DFT results

Compound & Symmetry & System & Method & Strain energy [meV/atom] & Longitudinal stress in uniaxial tension (+) or compression (−) [GPa] \\
\hline
ZnO & R3m & +4.5% [0001] uniaxial strain & PET-OMat-S (machine-learned potential) & 12.13 & 7.313 \\
chalcopyrite AlAgSe₂ & - & -1% [100] uniaxial strain & PET-OMAD-S (machine-learned potential) & 0.226 & -0.302 \\